{"formula": "gaseous Ni(CH3NC(CH2)NCH3)(Me-amd)", "case": "Me-amd: N,N'-dimethylacetamidinate", "xc": "r2SCAN-D4//ωB97X-D3(BJ)", "energy of the quartet relative to the doublet [kJ/mol]": 30.5}
{"formula": "In2O3 in the amorphous phase", "case": "O atom (bonded to 4 In; 2.53 Å from the defect) at interstitial H (charge -1; as a hydroxyl; nearest metals In at 2.5 Å, In at 2.6 Å, In at 2.7 Å, In at 2.8 Å and In at 2.9 Å)", "xc": "LAK on r2SCAN geometries", "remark": "such values missed their lab check; a learned potential made the glass; it may ionize in a larger cell; metals trap two of the electrons, and in HSE06 such forms are almost never as stable as charge +1; includes a lasting rearrangement of the glass; the sign means little, as η is near 1", "¹⁷O NMR quadrupolar coupling parameter C_Q [MHz]": -2.31}
{"formula": "O on N's site with added H near the interface of Al2SiO5 on GaN(0001)", "case": "4.1 Å from the Al2SiO5/Ga-face GaN(0001) interface (interface 1), on the GaN side", "xc": "r²SCAN", "remark": "one site in one model; its depth differs with its charge; not checked against measurements", "H BE w.r.t. isolated atom (Fermi level at GaN VB maximum, positive = bound) [eV]": 2.66, "BE w.r.t. free H atom (positive = bound, midgap EF in GaN) [eV]": 1.48}
{"formula": "Si(111):F with one F on every top-layer Si atom, plus 5.2 adsorbed F per nm²", "case": "removal of one surface atom as SiF4(g), lateral cell area of 1.15 nm²", "xc": "rev-vdW-DF2//r2SCAN+rVV10", "remark": "not checked against measurements; a rebuilt layer, which a real surface needn't reach; an upper bound", "ΔE_removal at the most favorable site found, with any ligands drawn from the surface [eV]": 1.69}
{"formula": "atomic O adsorbed on Ni-terminated δ-Ni2Si(100) (axes b < a < c) precovered with 5.7 CO per nm²", "case": "1.05 nm² cell", "xc": "rev-vdW-DF2", "net Bader charge of the adsorbate [e]": -1.34, "work function shift upon adsorption [eV]": 0.10, "highest harmonic vibrational frequency of the adsorbate [cm^-1]": 723}
{"formula": "ZrHfO4", "sg": "Pc", "case": "Si at the Hf position, total spin moment of 1 μB in the -1 charge state and 0 μB in the -2 charge state", "xc": "HSE06 + one-dimensional multiphonon theory", "remark": "such values missed their lab check badly, and real capture can be far faster", "electron capture cross-section σn at room temperature via direct multiphonon emission, defect charge q = -1 before capture [cm²]": 4e-17, "electron capture cross-section σn at 150 K via direct multiphonon emission, defect charge q = -1 before capture [cm²]": 1e-17, "electron capture cross-section σn at 450 K via direct multiphonon emission, defect charge q = -1 before capture [cm²]": 7.6e-17, "direct multiphonon rate coefficient for electron capture at room temperature into the defect with initial charge q = -1 [cm³/s]": 3.5e-10, "Ea of the electron capture cross section around 300 K, defect initially in charge state -1 [eV]": 0.05}
{"formula": "Mn substituting for Si at the Σ9 (221)[1-10] symmetric tilt grain boundary of fluorite CoSi2", "case": "areal solute density 2.36 atoms/nm²", "xc": "PBEsol + Landauer transport", "remark": "the same calculation in r2SCAN missed its lab check on pure metals' clean boundaries; what a magnetic solute adds depends strongly on the functional; may not be converged", "spin-up resistance-area product [fΩ m²]": 5.39, "spin-down specific resistance [fΩ m²]": 5.56}
{"formula": "2H-WSe2", "sg": "P63/mmc", "case": "Cl on Se's site next to interstitial H, 2H polytype, at the measured lattice, charge 0, Cs symmetry, local vibrational mode: the 3rd highest of 3, a bend or wag of H across its bonds to W and Cl", "xc": "r²SCAN", "harmonic wavenumber [cm^-1]": 657, "ω_harm (defect H → D) [cm^-1]": 475}